Simulation summary

Cs3Bi2I6Cl3 (P-3m1, trigonal) by HSE06 → atomic volume 44.4 Å³ per atom